Simulation summary

1. SnGeO4 in P-421m, Al substituting for Sn, 1 in 4: vdW-DF2 (remark: doubtful: it includes the strain energy of another functional's geometry) substitution energy -3.44 eV
2. CoNi3Si8 in #221, point defect Al_Si, sublattice concentration 1/16: PET-OMAD-S (machine-learned potential) substitution energy -0.34 eV
3. ordered Mg0.625Zn0.375O in #2, point defect Al_Zn (site 2 of 2), sublattice concentration 1/6: PBE+D3 (remark: doubtful: it includes the strain energy of another functional's geometry) substitution energy -1.35 eV
4. NaFeAs in P4/nmm, Co substituting for Fe, 1 in 8: rSCAN (remark: doubtful: it includes the strain energy of another functional's geometry) substitution energy -0.69 eV
5. CdZn2O3 in #156, point defect Sn_Cd, sublattice concentration 1/4: PBE substitution energy -0.48 eV
6. ReO3 in P6322, Ta substituting for Re, under +1.5% of biaxial strain in the (0001) plane, 1 in 6: PBEsol (remark: doubtful) substitution energy -3.56 eV
7. CuRh2Se4 in #141, point defect I_Se, sublattice concentration 1/16: PBEsol substitution energy 0.34 eV
8. ordered W0.25Mo0.75S2 in #44, point defect Fe_Mo (site 1 of 2), sublattice concentration 1/6: r2SCAN+rVV10 (remark: doubtful: it includes the strain energy of another functional's geometry) substitution energy 3.28 eV
9. ordered Al0.4Ga0.6As in #8, point defect Ge_Al (site 2 of 2), sublattice concentration 1/6: PBEsol (remark: doubtful: it includes the strain energy of another functional's geometry) substitution energy 1.49 eV
10. chalcopyrite copper indium disulfide in #122, point defect Se_S, sublattice concentration 1/16: SevenNet-l3i5 (machine-learned potential) substitution energy 0.12 eV
11. GaAl3As3Bi in #160, point defect Zn_Ga, sublattice concentration 1/4: PBEsol substitution energy 0.09 eV
12. fcc technetium, point defect Mo_Tc, sublattice concentration 1/27: PET-OMat-S (machine-learned potential) substitution energy 0.26 eV